Simulation summary

crystal & space group & case & theory & remark & average inverse phonon lifetime due to defects at 2 THz [ns⁻¹] & average inverse phonon lifetime due to defects at 3 THz [ns⁻¹] & average inverse phonon lifetime due to defects at 4 THz [ns⁻¹] & average inverse phonon lifetime due to defects at 6 THz [ns⁻¹] & average inverse phonon lifetime due to defects at 8 THz [ns⁻¹] & average inverse phonon lifetime due to defects at 12 THz [ns⁻¹] \\
\hline
3C-carborundum & F$\bar{4}$3m, cubic & Sn$_{Si}$ defect, neutral, 1e20 defects/cm³ & r2SCAN + T-matrix and Boltzmann transport & this method missed its lab check & 1.0 & 10 & 140 & 170 & 71 & 61 \\